{"compound": "HCHO* → CH2* + O* on Ru(0001) at a MeCp precoverage of 1.9 nm⁻²", "system": "cell cross-section 1.59 nm^2", "method": "optB88-vdW//rev-vdW-DF2", "remark": "the same calculation in rev-vdW-DF2 missed its lab check on clean surfaces' barriers; any barrier to entering the layer is left out", "ETS − E(gas-phase reactant) [eV]": -0.62}
{"compound": "the reaction Mo(CH2CHCH2)Cp(CO)2* → Mo(CH2CHCH)Cp(CO)2* + H* on Mo(110) precovered with 11.4 O per nm²", "system": "1.75 nm² cell", "method": "optB88-vdW//rev-vdW-DF2", "remark": "the same calculation in rev-vdW-DF2 missed its lab check on clean surfaces' barriers; the layer has a lower arrangement that the search missed; the layer rearranges into a higher form than its reference, and a lower one may exist", "ETS − E(gas-phase reactant) [eV]": -1.01, "transition-state energy relative to that on the clean surface, both referenced to the gas phase [eV]": 3.10}